Within ωB97X-D3(BJ), the transition structure for formation of AlH3 and SiH3F via gas-phase ligand exchange of AlH2F with SiH4 (singlet path) is found to have a r_Al–F (breaking bond) of 1.82 Å, a bond order (Mayer) of the Al–F bond undergoing cleavage of 0.57, a r_Si–H (breaking bond) of 1.74 Å, a bond order (Mayer) of the Si–H bond undergoing cleavage of 0.46, a forming Al–H bond length of 1.69 Å and a BO_Mayer(Al–H) of the forming bond of 0.49.